Computed values

According to DFT-r2SCAN, an In atom (neighbours O at 2.13, 2.14, 2.14, 2.15 and 2.38 Å; nearest metal In at 3.06 Å; 2.05 Å from the defect) at an O vacancy (charge +1; the missing O was bonded to 2 In and 2 Zn; nearest metals In at 1.7 Å, In at 2.1 Å, Zn at 2.4 Å, Zn at 2.7 Å and Zn at 2.9 Å) in non-crystalline In–Ga–Zn oxide with [In]:[Ga]:[Zn] = 5:1:6 (remark: not checked against measurements; a learned potential made the glass; it may ionize in a larger cell; this method's Ga and In couplings were 30 to 70% too small in two measured radicals; the isotropic part lacks core polarization; this form is never the stable one in HSE06) has an a_iso(¹¹⁵In) of 734 MHz, a smallest-magnitude eigenvalue of the In-115 hyperfine matrix of 704 MHz, a middle eigenvalue of the In-115 hyperfine matrix (ordered by magnitude) of 706 MHz and a principal value of A(¹¹⁵In) with the largest magnitude of 793 MHz.
According to DFT-r2SCAN, an In atom (neighbours O at 2.05, 2.12, 2.18, 2.19 and 2.22 Å; nearest metal Zn at 3.06 Å; 4.6 Å from the defect) at an O vacancy holding one H (charge 0; as H on metal; the missing O was bonded to 3 In; nearest metals In at 2.1 Å, In at 2.1 Å, In at 2.2 Å, Zn at 2.9 Å and Ga at 3.5 Å) in amorphous InGaZnO4 (cooled at 3 K/ps) (remark: not checked against measurements; a learned potential made the glass; it may ionize in a larger cell; this method's Ga and In couplings were 30 to 70% too small in two measured radicals; the isotropic part lacks core polarization; this form is never the stable one in HSE06) has an a_iso(¹¹⁵In) of 183 MHz, a smallest-magnitude eigenvalue of the In-115 hyperfine matrix of 179 MHz, a middle eigenvalue of the In-115 hyperfine matrix (ordered by magnitude) of 179 MHz and a principal value of A(¹¹⁵In) with the largest magnitude of 191 MHz.
According to LAK on r2SCAN geometries, an In atom (neighbours O at 2.05, 2.05, 2.16, 2.19, 2.20 and 2.56 Å; nearest metal Ga at 3.02 Å; 4.53 Å from the defect) at an O vacancy (charge +1; the missing O was bonded to 2 Ga; nearest metals Ga at 1.9 Å, Ga at 2.4 Å, Zn at 2.7 Å, Ga at 2.9 Å and Zn at 3.0 Å) in amorphous In-Ga-Zn oxide (In:Ga:Zn = 1:4:1) (remark: not checked against measurements; a learned potential made the glass; the isotropic part lacks core polarization; this form is never the stable one in HSE06) has an a_iso(¹¹⁵In) of 90.0 MHz, a smallest-magnitude eigenvalue of the In-115 hyperfine matrix of 89.0 MHz, a middle eigenvalue of the In-115 hyperfine matrix (ordered by magnitude) of 89.0 MHz and a principal value of A(¹¹⁵In) with the largest magnitude of 92.0 MHz.
At the DFT-r2SCAN level, an In atom (neighbours O at 2.10, 2.13, 2.16, 2.20, 2.21 and 2.30 Å; nearest metal Zn at 2.94 Å; 3.99 Å from the defect) at interstitial H (charge 0; as H on metal; nearest metals Zn at 1.6 Å, Zn at 1.7 Å, Zn at 2.8 Å, In at 2.9 Å and Zn at 3.4 Å) in indium zinc oxide (amorphous, 1 In per 3 Zn) (remark: a learned potential made the glass; the structure isn't a minimum in HSE06; this method's Ga and In couplings were 30 to 70% too small in two measured radicals; the isotropic part lacks core polarization; this form is never the stable one in HSE06) shows an a_iso(¹¹⁵In) of -51.2 MHz, a smallest-magnitude eigenvalue of the In-115 hyperfine matrix of -50.6 MHz, a middle eigenvalue of the In-115 hyperfine matrix (ordered by magnitude) of -51.2 MHz and a principal value of A(¹¹⁵In) with the largest magnitude of -51.9 MHz.
According to DFT-r2SCAN, an In atom (neighbours O at 2.16, 2.17, 2.20, 2.20, 2.21 and 2.35 Å; nearest metal Ga at 3.01 Å; 4.17 Å from the defect) at an O vacancy (charge +1; the missing O was bonded to 1 In and 3 Zn; nearest metals Zn at 1.7 Å, Zn at 1.9 Å, In at 2.1 Å, Zn at 2.5 Å and Ga at 3.6 Å) in non-crystalline In–Ga–Zn oxide with [In]:[Ga]:[Zn] = 1:1:4 (remark: not checked against measurements; a learned potential made the glass; it may ionize in a larger cell; this method's Ga and In couplings were 30 to 70% too small in two measured radicals; the isotropic part lacks core polarization; this form is never the stable one in HSE06) has an a_iso(¹¹⁵In) of 31.3 MHz, a smallest-magnitude eigenvalue of the In-115 hyperfine matrix of 30.9 MHz, a middle eigenvalue of the In-115 hyperfine matrix (ordered by magnitude) of 31.1 MHz and a principal value of A(¹¹⁵In) with the largest magnitude of 31.8 MHz.
At the DFT-r2SCAN level, an In atom (neighbours O at 2.11, 2.12, 2.13, 2.19, 2.24 and 2.31 Å; nearest metal Ga at 3.01 Å; 2.66 Å from the defect) at interstitial H (charge 0; as H on metal; nearest metals Zn at 1.7 Å, In at 2.6 Å, In at 2.7 Å, Zn at 3.0 Å and Ga at 3.0 Å) in non-crystalline In–Ga–Zn oxide with [In]:[Ga]:[Zn] = 3:1:2 (remark: a learned potential made the glass; the structure isn't a minimum in HSE06; this method's Ga and In couplings were 30 to 70% too small in two measured radicals; the isotropic part lacks core polarization; this form is never the stable one in HSE06) shows an a_iso(¹¹⁵In) of -50.2 MHz, a smallest-magnitude eigenvalue of the In-115 hyperfine matrix of -47.9 MHz, a middle eigenvalue of the In-115 hyperfine matrix (ordered by magnitude) of -49.2 MHz and a principal value of A(¹¹⁵In) with the largest magnitude of -53.6 MHz.
At the DFT-r2SCAN level, an In atom (neighbours O at 2.09, 2.10, 2.12, 2.21 and 2.31 Å; nearest metal Ga at 3.13 Å; 2.37 Å from the defect) at an O vacancy (charge +1; the missing O was bonded to 2 In and 2 Ga; nearest metals In at 2.0 Å, In at 2.4 Å, Ga at 2.4 Å, Ga at 2.7 Å and Zn at 3.1 Å) in non-crystalline In–Ga–Zn oxide with [In]:[Ga]:[Zn] = 2:3:1 (remark: not checked against measurements; a learned potential made the glass; it may ionize in a larger cell; this method's Ga and In couplings were 30 to 70% too small in two measured radicals; the isotropic part lacks core polarization; this form is never the stable one in HSE06) shows an a_iso(¹¹⁵In) of 429 MHz, a smallest-magnitude eigenvalue of the In-115 hyperfine matrix of 415 MHz, a middle eigenvalue of the In-115 hyperfine matrix (ordered by magnitude) of 417 MHz and a principal value of A(¹¹⁵In) with the largest magnitude of 453 MHz.
At the LAK on r2SCAN geometries level, an In atom (neighbours O at 2.10, 2.10, 2.15, 2.29 and 2.52 Å; nearest metal Ga at 2.90 Å; 4.45 Å from the defect) at an O vacancy holding one H (charge 0; as H on metal; the missing O was bonded to 1 In, 1 Ga and 1 Zn; nearest metals In at 2.0 Å, Zn at 2.1 Å, Ga at 2.5 Å, Ga at 3.2 Å and Zn at 3.5 Å) in non-crystalline In–Ga–Zn oxide with [In]:[Ga]:[Zn] = 1:2:1 (remark: not checked against measurements; a learned potential made the glass; the isotropic part lacks core polarization; this form is never the stable one in HSE06) shows an a_iso(¹¹⁵In) of 1197 MHz, a smallest-magnitude eigenvalue of the In-115 hyperfine matrix of 1137 MHz, a middle eigenvalue of the In-115 hyperfine matrix (ordered by magnitude) of 1141 MHz and a principal value of A(¹¹⁵In) with the largest magnitude of 1313 MHz.
At the DFT-r2SCAN level, an In atom (neighbours O at 2.11, 2.13, 2.13, 2.19, 2.19 and 2.52 Å; nearest metal Zn at 3.09 Å; 3.36 Å from the defect) at interstitial H (charge 0; as H on metal; nearest metals Zn at 1.7 Å, In at 2.4 Å, Zn at 2.8 Å, In at 2.9 Å and Zn at 3.1 Å) in indium zinc oxide (amorphous, 1 In per 2 Zn) (remark: a learned potential made the glass; the structure isn't a minimum in HSE06; this method's Ga and In couplings were 30 to 70% too small in two measured radicals; the isotropic part lacks core polarization; this form is never the stable one in HSE06) shows an a_iso(¹¹⁵In) of -36.9 MHz, a smallest-magnitude eigenvalue of the In-115 hyperfine matrix of -36.0 MHz, a middle eigenvalue of the In-115 hyperfine matrix (ordered by magnitude) of -36.7 MHz and a principal value of A(¹¹⁵In) with the largest magnitude of -38.0 MHz.
According to DFT-r2SCAN, an In atom (neighbours O at 2.03, 2.16, 2.16, 2.16 and 2.20 Å; nearest metal In at 2.98 Å; 2.66 Å from the defect) at an O vacancy (charge +1; the missing O was bonded to 3 In; nearest metals In at 1.9 Å, In at 2.1 Å, In at 2.7 Å, Zn at 3.2 Å and In at 3.6 Å) in non-crystalline In–Ga–Zn oxide with [In]:[Ga]:[Zn] = 3:1:1 (remark: not checked against measurements; a learned potential made the glass; this method's Ga and In couplings were 30 to 70% too small in two measured radicals; the isotropic part lacks core polarization; this form is never the stable one in HSE06) has an a_iso(¹¹⁵In) of -17.1 MHz, a smallest-magnitude eigenvalue of the In-115 hyperfine matrix of -16.4 MHz, a middle eigenvalue of the In-115 hyperfine matrix (ordered by magnitude) of -17.1 MHz and a principal value of A(¹¹⁵In) with the largest magnitude of -17.9 MHz.
According to DFT-r2SCAN, an In atom (neighbours O at 2.03, 2.06, 2.13 and 2.14 Å; nearest metal Zn at 3.12 Å; 2.73 Å from the defect) at an O vacancy (charge +1; the missing O was bonded to 3 In and 1 Zn; nearest metals Zn at 1.9 Å, In at 2.1 Å, In at 2.4 Å, In at 2.7 Å and Zn at 3.6 Å) in non-crystalline In–Ga–Zn oxide with [In]:[Ga]:[Zn] = 1:1:2 (remark: not checked against measurements; a learned potential made the glass; it may ionize in a larger cell; this method's Ga and In couplings were 30 to 70% too small in two measured radicals; the isotropic part lacks core polarization; this form is never the stable one in HSE06) has an a_iso(¹¹⁵In) of 161 MHz, a smallest-magnitude eigenvalue of the In-115 hyperfine matrix of 160 MHz, a middle eigenvalue of the In-115 hyperfine matrix (ordered by magnitude) of 161 MHz and a principal value of A(¹¹⁵In) with the largest magnitude of 163 MHz.
According to HSE06 on r2SCAN geometries, an In atom (neighbours O at 2.03, 2.13, 2.17 and 2.35 Å; nearest metal In at 3.00 Å; 2.27 Å from the defect) with the most spin in its sphere at an O vacancy (charge +1; the missing O was bonded to 2 In and 2 Zn; nearest metals In at 2.3 Å, In at 2.3 Å, Zn at 2.7 Å, Zn at 3.1 Å and In at 3.7 Å) in non-crystalline In–Ga–Zn oxide with [In]:[Ga]:[Zn] = 2:1:2 (remark: not checked against measurements; a learned potential made the glass; it may ionize in a larger cell; this method's Ga and In couplings were 30 to 70% too small in two measured radicals; the isotropic part lacks core polarization; this form is never the stable one in HSE06) has an a_iso(¹¹⁵In) of 4301 MHz, a smallest-magnitude eigenvalue of the In-115 hyperfine matrix of 4232 MHz, a middle eigenvalue of the In-115 hyperfine matrix (ordered by magnitude) of 4236 MHz and a principal value of A(¹¹⁵In) with the largest magnitude of 4435 MHz.
According to LAK on r2SCAN geometries, an In atom (neighbours O at 2.06, 2.08, 2.08, 2.18 and 2.22 Å; nearest metal Zn at 2.94 Å; 6.5 Å from the defect) at an O vacancy holding one H (charge 0; as H on metal; the missing O was bonded to 1 In and 2 Zn; nearest metals Zn at 1.8 Å, In at 2.2 Å, Zn at 2.5 Å, Zn at 2.8 Å and Zn at 3.0 Å) in amorphous In-Ga-Zn oxide (In:Ga:Zn = 1:3:6) (remark: not checked against measurements; a learned potential made the glass; it may ionize in a larger cell; the isotropic part lacks core polarization; this form is never the stable one in HSE06) has an a_iso(¹¹⁵In) of 87.0 MHz, a smallest-magnitude eigenvalue of the In-115 hyperfine matrix of 87.0 MHz, a middle eigenvalue of the In-115 hyperfine matrix (ordered by magnitude) of 87.0 MHz and a principal value of A(¹¹⁵In) with the largest magnitude of 88.0 MHz.
At the LAK on r2SCAN geometries level, an In atom (neighbours O at 2.08, 2.14, 2.19, 2.21, 2.31 and 2.41 Å; nearest metal Zn at 2.99 Å; 4.99 Å from the defect) at an O vacancy (charge +1; the missing O was bonded to 2 In, 1 Ga and 1 Zn; nearest metals In at 1.9 Å, Zn at 2.2 Å, Ga at 2.3 Å, In at 2.8 Å and Zn at 3.7 Å) in non-crystalline In–Ga–Zn oxide with [In]:[Ga]:[Zn] = 2:1:3 (remark: not checked against measurements; a learned potential made the glass; the isotropic part lacks core polarization; this form is never the stable one in HSE06) shows an a_iso(¹¹⁵In) of 121 MHz, a smallest-magnitude eigenvalue of the In-115 hyperfine matrix of 117 MHz, a middle eigenvalue of the In-115 hyperfine matrix (ordered by magnitude) of 117 MHz and a principal value of A(¹¹⁵In) with the largest magnitude of 129 MHz.
According to HSE06 on r2SCAN geometries, an In atom (neighbours O at 2.05, 2.10, 2.11, 2.24 and 2.27 Å; nearest metal Ga at 3.03 Å; 4.26 Å from the defect) at an O vacancy (charge +1; the missing O was bonded to 1 In and 2 Zn; nearest metals In at 2.0 Å, Zn at 2.0 Å, Zn at 2.5 Å, In at 3.4 Å and In at 3.4 Å) in non-crystalline In–Ga–Zn oxide with [In]:[Ga]:[Zn] = 1:3:2 (remark: not checked against measurements; a learned potential made the glass; this method's Ga and In couplings were 30 to 70% too small in two measured radicals; the isotropic part lacks core polarization; this form is never the stable one in HSE06) has an a_iso(¹¹⁵In) of 43.0 MHz, a smallest-magnitude eigenvalue of the In-115 hyperfine matrix of 42.5 MHz, a middle eigenvalue of the In-115 hyperfine matrix (ordered by magnitude) of 42.9 MHz and a principal value of A(¹¹⁵In) with the largest magnitude of 43.6 MHz.
At the LAK on r2SCAN geometries level, an In atom (neighbours O at 2.11, 2.19, 2.20, 2.22 and 2.40 Å; nearest metal In at 3.06 Å; 2.1 Å from the defect) with the most spin in its sphere at an O vacancy (charge +1; the missing O was bonded to 3 In and 1 Ga; nearest metals In at 2.1 Å, In at 2.1 Å, Ga at 2.4 Å, In at 2.6 Å and In at 3.6 Å) in indium gallium oxide (amorphous, 3 In per 1 Ga) (remark: not checked against measurements; a learned potential made the glass; it may ionize in a larger cell; the isotropic part lacks core polarization; this form is never the stable one in HSE06) shows an a_iso(¹¹⁵In) of 2230 MHz, a smallest-magnitude eigenvalue of the In-115 hyperfine matrix of 2166 MHz, a middle eigenvalue of the In-115 hyperfine matrix (ordered by magnitude) of 2169 MHz and a principal value of A(¹¹⁵In) with the largest magnitude of 2356 MHz.
At the LAK on r2SCAN geometries level, an In atom (neighbours O at 2.02, 2.06, 2.14, 2.15 and 2.25 Å; nearest metal In at 3.26 Å; 4.81 Å from the defect) at an O vacancy holding one H (charge 0; as H on metal; the missing O was bonded to 1 In, 1 Ga and 2 Zn; nearest metals In at 1.7 Å, In at 2.2 Å, In at 2.3 Å, Zn at 2.9 Å and Ga at 3.4 Å) in non-crystalline In–Ga–Zn oxide with [In]:[Ga]:[Zn] = 4:2:3 (remark: not checked against measurements; a learned potential made the glass; the isotropic part lacks core polarization; this form is never the stable one in HSE06) shows an a_iso(¹¹⁵In) of 68.9 MHz, a smallest-magnitude eigenvalue of the In-115 hyperfine matrix of 66.4 MHz, a middle eigenvalue of the In-115 hyperfine matrix (ordered by magnitude) of 66.6 MHz and a principal value of A(¹¹⁵In) with the largest magnitude of 73.7 MHz.
At the HSE06 on r2SCAN geometries level, an In atom (neighbours O at 2.07, 2.09, 2.10, 2.17 and 2.34 Å; nearest metal Ga at 3.26 Å; 5.02 Å from the defect) at an O vacancy (charge +1; the missing O was bonded to 1 In and 2 Ga; nearest metals Ga at 1.5 Å, Ga at 2.5 Å, In at 2.6 Å, In at 3.4 Å and Ga at 3.6 Å) in amorphous In-Ga oxide (In:Ga = 1:5) (remark: not checked against measurements; a learned potential made the glass; this method's Ga and In couplings were 30 to 70% too small in two measured radicals; the isotropic part lacks core polarization; this form is never the stable one in HSE06) shows an a_iso(¹¹⁵In) of 96.0 MHz, a smallest-magnitude eigenvalue of the In-115 hyperfine matrix of 92.0 MHz, a middle eigenvalue of the In-115 hyperfine matrix (ordered by magnitude) of 93.0 MHz and a principal value of A(¹¹⁵In) with the largest magnitude of 103 MHz.
At the HSE06 on r2SCAN geometries level, an In atom (neighbours O at 2.08, 2.11, 2.12 and 2.18 Å; nearest metal Zn at 2.96 Å; 2.19 Å from the defect) with the most spin in its sphere at an O vacancy holding one H (charge 0; as H on metal; the missing O was bonded to 1 In, 1 Ga and 1 Zn; nearest metals Zn at 1.9 Å, Ga at 1.9 Å, In at 2.2 Å, Ga at 3.3 Å and Ga at 3.8 Å) in non-crystalline In–Ga–Zn oxide with [In]:[Ga]:[Zn] = 3:2:1 (remark: not checked against measurements; a learned potential made the glass; this method's Ga and In couplings were 30 to 70% too small in two measured radicals; the isotropic part lacks core polarization; this form is never the stable one in HSE06) shows an a_iso(¹¹⁵In) of 2266 MHz, a smallest-magnitude eigenvalue of the In-115 hyperfine matrix of 2198 MHz, a middle eigenvalue of the In-115 hyperfine matrix (ordered by magnitude) of 2203 MHz and a principal value of A(¹¹⁵In) with the largest magnitude of 2398 MHz.
At the DFT-r2SCAN level, an In atom (neighbours O at 2.10, 2.12, 2.18, 2.24, 2.26 and 2.44 Å; nearest metal Ga at 3.06 Å; 4.8 Å from the defect) at an O vacancy holding one H (charge 0; as H on metal; the missing O was bonded to 1 In and 2 Ga; nearest metals In at 1.6 Å, Ga at 2.0 Å, Ga at 2.7 Å, Ga at 3.5 Å and In at 3.7 Å) in amorphous In-Ga oxide (In:Ga = 1:1) (remark: not checked against measurements; a learned potential made the glass; this method's Ga and In couplings were 30 to 70% too small in two measured radicals; the isotropic part lacks core polarization; this form is never the stable one in HSE06) shows an a_iso(¹¹⁵In) of 45.7 MHz, a smallest-magnitude eigenvalue of the In-115 hyperfine matrix of 43.1 MHz, a middle eigenvalue of the In-115 hyperfine matrix (ordered by magnitude) of 43.9 MHz and a principal value of A(¹¹⁵In) with the largest magnitude of 50.3 MHz.
According to LAK on r2SCAN geometries, an In atom (neighbours O at 2.14, 2.18, 2.19, 2.20, 2.27 and 2.29 Å; nearest metal Ga at 3.02 Å; 3.91 Å from the defect) at an O vacancy (charge +1; the missing O was bonded to 2 In and 1 Ga; nearest metals In at 1.9 Å, Ga at 2.2 Å, In at 2.2 Å, Zn at 3.8 Å and In at 3.9 Å) in non-crystalline In–Ga–Zn oxide with [In]:[Ga]:[Zn] = 2:1:1 (remark: not checked against measurements; a learned potential made the glass; the isotropic part lacks core polarization; this form is never the stable one in HSE06) has an a_iso(¹¹⁵In) of -23.4 MHz, a smallest-magnitude eigenvalue of the In-115 hyperfine matrix of -23.2 MHz, a middle eigenvalue of the In-115 hyperfine matrix (ordered by magnitude) of -23.4 MHz and a principal value of A(¹¹⁵In) with the largest magnitude of -23.7 MHz.